{"compound": "TaNb7N12", "space_group": "Pm", "method": "GAM", "remark": "doubtful: it includes the strain energy of another functional's geometry", "energy of mixing from Ta2N3 and Nb2N3 in the Pnma structure [meV/atom]": -1.033}
{"compound": "ordered Ta0.75Nb1.25N3", "space_group": "Pm", "method": "GAM", "remark": "doubtful: it includes the strain energy of another functional's geometry", "energy of mixing from Ta2N3 and Nb2N3 in the Pnma structure [meV/atom]": -6.677}